First-principles data

Formula, Symmetry, Functional, Remark, "Energy of mixing ΔE_mix (reference states: Hf3Rh2In3 and Sc3Rh2In3, both in space group P-62m) [meV/atom]"
HfSc5Rh4In6, Amm2, vdW-DF-C09, doubtful: it includes the strain energy of another functional's geometry, -2.643
orthorhombic Hf2 In3 Rh2 Sc1, "Ama2, no. 40", r²SCAN, doubtful, -3.077